We ran r2SCAN ΔSCF on the nearest metal to an H on metal at an O vacancy holding two H (charge +2) in amorphous indium zinc oxide with an atomic In:Zn ratio of 1:2 (remark: not checked against measurements; a learned potential made the glass) and found that its 1σ scatter in ΔE<sub>B</sub>(Zn 2p) over 6 sites where the atom is Zn is 0.12 eV.
We ran r2SCAN+rVV10//rev-vdW-DF2 on the reaction Ru(chd)(CO)3* → Ru(chd)(CO)2* + CO* on Al-terminated RuAl(100) precovered with 14.9 Al per nm² (1.61 nm² cell, chd: 1,3-cyclohexadiene) (remark: the same calculation in rev-vdW-DF2 missed its lab check on clean surfaces' barriers; the surface itself rearranges; the saddle has no imaginary mode on a rigid slab; the layer is metastable; the top lies below the separated reactants or products) and found that its barrier height from the adsorbed reactant to the transition state is -0.09 eV.
When a Fe<sub>i</sub> center in B1 magnesia (defect conc. 1E20/cm3, q = +3, 5 unpaired e⁻, excl. free-carrier scattering) is calculated with PBEsol (partly with r2SCAN force constants) + T-matrix and Boltzmann transport (remark: the same calculation in r2SCAN missed its lab check on dopants that give free carriers; the defect's scattering is probably a little low; leaves out scattering by the defect's spin or reorientation), the ⟨τ<sub>ph</sub>-def⁻¹⟩ at 2 THz (IFC perturbation only) is 360 ns⁻¹, the ⟨τ<sub>ph</sub>-def⁻¹⟩ at 3 THz (IFC perturbation only) is 610 ns⁻¹, the ⟨τ<sub>ph</sub>-def⁻¹⟩ at 4 THz (IFC perturbation only) is 610 ns⁻¹, the ⟨τ<sub>ph</sub>-def⁻¹⟩ at 6 THz (IFC perturbation only) is 280 ns⁻¹, the ⟨τ<sub>ph</sub>-def⁻¹⟩ at 8 THz (IFC perturbation only) is 260 ns⁻¹ and the ⟨τ<sub>ph</sub>-def⁻¹⟩ at 12 THz (IFC perturbation only) is 360 ns⁻¹.
We ran DFT (LDA) on wurtzite ZnS doped with 50% Cd on the cation sites (fully relaxed, single Zn<sub>24</sub>Cd<sub>24</sub>S<sub>48</sub> SQS, single domain) (remark: not checked against measurements; uncertain, as one strain is very soft) and found that its piezoelectric charge coefficient (d33) is 4.9 pm/V, its piezoelectric charge coefficient (d31) is -2.7 pm/V and its piezoelectric charge coefficient (d15) is -7.3 pm/V.
We ran ωB97M-V/SMD//B3LYP-D4 on the reaction of Si(OH)<sub>3</sub>-OH with H<sub>3</sub>PO<sub>4</sub> in water that breaks the Si-O bond (2 additional explicit waters, etchant concentration 1 mol/L, associative mechanism, alternative to the lowest-energy path located) (remark: this method missed its lab check) and found that its Gibbs free energy of activation ΔG‡ at 25 °C for the greatest climb from the reactants or any previously reached minimum is 55.5 kJ mol⁻¹.
When the reaction Rh(acac)(CO)2* → Rh(CH3C(O)CHC(CH2)O)(CO)2* + H* on Rh(211) precovered with 11.2 H per nm² (1.78 nm² cell, acac: acetylacetonate) is calculated with RPBE//rev-vdW-DF2 (remark: the barrier may be too high, as the path starts above the reactants' lowest state), the barrier height from the adsorbed reactant to the transition state is 1.09 eV, the TS energy vs. gas-phase reactant is 0.74 eV and the transition-state energy relative to that on the clean surface, both referenced to the gas phase is 1.59 eV.
When the reaction HfCpCl3* → HfCpCl2* + Cl* on Hf/N-terminated HfN(100) is calculated with harmonic transition-state theory on r2SCAN+rVV10//rev-vdW-DF2 (remark: the same calculation in rev-vdW-DF2 missed its lab check on barriers), the log10(k<sub>f</sub>/s⁻¹) at 200 °C is 9.3, the log10(k<sub>f</sub>/s⁻¹) at 300 °C is 9.9, the log10(k<sub>f</sub>/s⁻¹) at 400 °C is 10.3, the log10 of the reverse rate constant in s⁻¹ at 300 °C, per site at unit coverages is 7.8 and the log10 of the reaction probability per gas-surface collision at 300 °C is 0.0.
When an In<sub>C</sub> center in cubic C (carbon) in Fd-3m (overall spin moment 1 μB when the defect charge is 0, 0 μB when it is -1) is calculated with HSE06 + one-dimensional multiphonon theory (remark: from an extrapolated curve; other routes probably dominate; such values missed their lab check badly, and real capture can be far faster), the direct multiphonon hole capture cross-section at 300 K, charge state -1 is 1.5e-24 cm², the direct multiphonon hole capture cross-section at 150 K, charge state -1 is 1.7e-24 cm², the direct multiphonon hole capture cross-section at 450 K, charge state -1 is 3.3e-24 cm², the hole capture coefficient C<sub>p</sub> at 300 K by direct multiphonon capture, initial charge state -1 is 2.2e-17 cm³/s and the E<sub>a</sub> of the hole-capture cross-section σ<sub>p</sub>(T) around 300 K (initial charge state q = -1) is 0.03 eV.
When MoO<sub>2</sub>Br<sub>2</sub>* → MoO<sub>2</sub>Br* + Br* on Cl-precovered, Si-terminated tetragonal MoSi<sub>2</sub>(112) (8.1 Cl/nm²) (cell cross-section 1.24 nm^2) is calculated with RPBE//rev-vdW-DF2 (remark: the layer has a lower arrangement that the search missed; the barrier may be far too high, as the path may not begin at the reactant's lowest pose; the saddle has no imaginary mode on a rigid slab; the surface itself rearranges; the layer rearranges into a higher form than its reference, and a lower one may exist; may include a further rebuilding of the surface; it binds differently on the clean surface), the transition-state energy relative to that on the clean surface, both referenced to the gas phase is 4.75 eV.
We ran LAK on r2SCAN geometries on an O atom (bonded to 3 Ga; 3.46 Å from the defect) (the higher in coupling of 2 such) at interstitial H (charge +1; as a hydroxyl; nearest metals Ga at 2.4 Å, Ga at 2.4 Å, Ga at 2.5 Å, Ga at 2.5 Å and Ga at 2.6 Å) in Ga<sub>2</sub>O<sub>3</sub> (amorphous) (remark: such values missed their lab check; a learned potential made the glass) and found that its ¹⁷O NMR quadrupolar coupling parameter C_Q is 5.01 MHz.
When interstitial Co in ZnInGaO4 in R3m is calculated with DFT-HSE06, the d<sub>NN</sub>(Co–O) at q = +2 is 2.06 Å and the d<sub>NN</sub>(Co–O) at q = +1 is 2.13 Å.
When 4H-SiC(000-1), with one H on each top C atom, after adsorbing 8.1 H per nm² (0.98 nm² cell) is calculated with r2SCAN+rVV10 (remark: a rebuilt layer, which a real surface needn't reach; from a provisional projection; on the hexagonally stacked one of this polytype's two terraces), the average Si-C back-bond ICOHP before surface modification (bonds that stay intact, surface Si that receives 1 added H) is -7.27 eV and the post-modification mean ICOHP of surviving back bonds to C at surface Si bonded to 1 added H is -7.07 eV.